Calculated properties

LDA gives the point defect Be_i[0] in Be2CdZn2Se5 (R3m) (40-atom cell, from the pure elements) (remark: doubtful: it includes the strain energy of another functional's geometry) a defect formation energy of 1.84 eV.
PBEsol gives Cr8Co (I4/mmm) a net moment of 0.24 μB per atom.
PBEsol+U gives the (11-20) surface of NaFeO6I (P312) (10.0 Å film) a calculated band gap of 0.15 eV.
rVV10 gives Cr substituting for Mo (3-fold site) in MoVS3Te (P3m1) (1 in 6) a density of states within about 0.4 eV of the Fermi level of 0.348 states/eV per atom, a spin polarisation near the Fermi level of -32.36 %, a net spin moment of the cell of 4.899 μB and a largest spin moment on one atom of 0.798 μB.
HISS+SOC predicts that CaZrV2O8 (I-4m2) has a calculated band gap of 4.79 eV.
r²SCAN+D3(BJ) predicts that a sheet of YBr3 (R-3) (3 layers) has an ionization potential of 7.79 eV.
HSE06 predicts that the (11-20) surface of LiBaInCl6 (P312) (13.1 Å film) has a mean distance to the nearest neighbour of 2.511 Å, a distance between the film's outermost nuclei of 11.98 Å and a shortest distance between two atoms of 2.266 Å.
r2SCAN predicts that the (111) surface plane of RhIn2 (Fm-3m) (7.2 Å film) has a density of states within about 0.2 eV of the Fermi level of 0.610 states/eV per atom.
r²SCAN-L gives Bi substituting for Si in Nb5Si3 (P63/mcm) (1 in 12) (remark: doubtful: the average over energy may be far from the value at the Fermi level itself, and can even change the other way) a density of states within about 0.4 eV of the Fermi level of 0.602 states/eV per atom.
r2SCAN gives Cs2ScAgF6 (Fm-3m) a volume of 18.1 Å³ per atom.
HSE06 gives the (0001) surface plane of Au2Ag3 (R-3m) (11.8 Å film) (remark: doubtful: it includes the strain energy of another functional's geometry) a surface energy of 0.82 J/m².
r2SCAN gives the point defect B_Rh[0] in Ti2Rh6B (Fm-3m) (36-atom cell) a density of states within about 0.4 eV of the Fermi level of 0.505 states/eV per atom.